Computed values

hybrid DFT (HSE06) gives BeZnTeS [Pm, #6] a calculated band gap of 2.09 eV.
hybrid DFT (HSE06) predicts that chalcopyrite LiInTe2 [I-42d] (+2.4% biaxial strain in the (110) plane) has a calculated band gap of 2.10 eV. Experiment gives unstrained LiInTe2 (chalcopyrite, I-42d) a band gap of 1.46 eV.
PBEsol+DMFT gives VTl₂F₄ [I4/mmm, #139] (+1.6% (001) biaxial strain) a calculated band gap of 2.79 eV.
hybrid DFT (HSE06) gives TaTiPd₄Zn₂ [Cmmm, #65] a calculated band gap of 0.00 eV.
hybrid DFT (HSE06) gives In₃Ga₅As₈ [P3m1, #156] (cell parameters taken from In₃Ga₅Sb₈) a calculated band gap of 0.00 eV.
LAK gives Mo₇Ir [Pm3̄, #200] (cell parameters taken from Ta₇Ir) a calculated band gap of 0.00 eV.
HISS predicts that BaPdGa [P4/nmm] has a calculated band gap of 0.00 eV.
DD-PBE0 predicts that Al₃AsSb₂ [P3m1, #156] has a calculated band gap of 0.82 eV.
MS-B86bl gives AuCuSb [F4̄3m, #216] a calculated band gap of 0.00 eV.
hybrid DFT (HSE06) predicts that zinc-blende SiGe [F-43m] has a calculated band gap of 1.12 eV. Measurements on Si0.5Ge0.5 (alloy, amorphous) find an optical gap of 1.45 eV (film, hydrogenated a-Si,Ge:H, about 50 at.% Ge, glow discharge, Tauc plot).
HSE06+D3(BJ) gives CN₆O [Pnma, #62] (P = 2 GPa) a calculated band gap of 4.93 eV.
hybrid DFT (HSE06) gives Na2MnSnSTe3 [Cm] a calculated band gap of 0.00 eV.